hybrid DFT (HSE06) predicts that Ba2Ag5LaSe5S [Cm] (biaxially strained by +1% in the (010) plane, cell otherwise fixed) has a theoretical smallest direct gap of 2.067 eV.
hybrid DFT (HSE06) gives Mg3Zn2S3Se2 [R3m] a theoretical smallest direct gap of 3.169 eV.
AM05 predicts that LiK2Rb2F5 [C2/m] has a theoretical smallest direct gap of 5.849 eV.
BEEF-vdW gives HgGeS [P3m1] (+2.4% biaxial strain in the (0001) plane) a theoretical smallest direct gap of 1.565 eV.
DFT-PBEsol gives Be3ZnSe4 [P-43m] ((110) plane strained biaxially by +0.5%) a theoretical smallest direct gap of 2.524 eV.
PBE0 gives hexagonal BaBr2 a theoretical smallest direct gap of 5.684 eV.
DFT (LDA) predicts that Ga5PAs4 [I-4m2] ((001) plane strained biaxially by -1.6%) has a theoretical smallest direct gap of 0.536 eV. When unstrained GaP0.2As0.8 (alloy, F-43m) is measured, the band gap is 1.65 eV (300 K, direct, electroreflectance).
HSEsol+SOC predicts that Bi2TaNbO8 [P2] has a theoretical smallest direct gap of 3.225 eV.